Simulation summary

When Ru2PSb (space group Pmn21) is calculated with MACE-MPA-0 (machine-learned potential), the wavenumber of the lowest-lying optical phonon at the Brillouin zone centre (negative if imaginary) is 83.98 cm⁻¹.
When substitutional niobium on the molybdenum site in ordered W0.5Mo0.5O3 (space group P4mm) (substituted fraction x = 1/4) is calculated with r2SCAN meta-GGA (remark: doubtful), the total spin magnetic moment of the cell is 0.047 μ_B and the largest single-site spin moment (m_max) is 0.004 μ_B.